Calculated properties

At the DFT-r2SCAN level, Zr4CAs (space group Cmc21) shows a mass density of 6.64 g/cm³, an energy relative to competing phases of 113 meV atom⁻¹, a cohesive energy Ec of 6.35 eV per atom and a total density of states (TDOS) at EF of 0.61 per eV per atom. At the DFT-HSE06 level, Cs8(N3)7(OH) (space group Pmm2) shows a theoretical band gap of 4.8 eV. At the DFT-r2SCAN level, ZrTa2SnC2 (space group R-3m) shows a formation energy from the elements of -0.7 eV per atom. At the RPBE level, the (11-20) surface plane of Li3Sr2Bi (space group R-3m) (remark: on (11−20), next to Li and Sr, at a higher saddle than the lowest, with the bond at 1.17 Å) shows a DFT-RPBE transition state energy for dissociative chemisorption of N2 of 0.05 eV.